DFT-r2SCAN gives LiNiRuGe (Pnma) a root mean square Fermi velocity of 5.09 10⁵ m/s and a maximum-to-minimum plasma frequency ratio of 1.11.